With r2SCAN meta-GGA, we obtain for Ti2Cr2C3 (R-3m) (no spin) a mean atomic volume of 10.0 Å^3/atom.

With the study of adsorption in HSE06 (starting from r²SCAN's structures), we obtain for the (110) face of cubic zinc monoselenide an E_ads of CO (HSE06) of -0.21 eV.

Calculations on the (112) face of AlPt₄Y₂Si₃ (P-4m2) with r2SCAN meta-GGA yield a workfunction of 4.22 eV.

With r2SCAN meta-GGA, we obtain for FeMn₃Ge₂ (Ibam) a Wulff shape elongation of 1.06, a flatness of the Wulff construction of 1.22, a weighted surface energy γ̄ (Wulff shape) of 1.207 J/m², an E_f of a 5 nm nanoparticle of -0.016 eV/atom and a degree of sphericity of the equilibrium crystal habit of 0.91.